DFT results

| Compound | Symmetry | Case | Functional | Remark | Resistivity from phonons at 300 K (in the basal plane) [μΩ cm] | Resistivity from phonons at 300 K (along c) [μΩ cm] | Electron-phonon coupling constant λ | Electrons' mean free path at 300 K [nm] |
|---|---|---|---|---|---|---|---|---|
| HfRhP | P-62m, no. 189 | fixed TaRhP cell | r2SCAN | - | 152.2 | 130.4 | 0.676 | 2.427 |
| V2SiSb3 | P-4m2, no. 115 | fixed Ti2SiSb3 cell | r2SCAN | - | 72.45 | 135.2 | 0.396 | 3.382 |
| CaScAs | P4/nmm, no. 129 | - | PBEsol | doubtful | 77.52 | 124.3 | 0.569 | 3.819 |
| TaAg3Zn2 | P4/mmm, no. 123 | - | r2SCAN | - | 9.243 | 19.29 | 0.416 | 10.06 |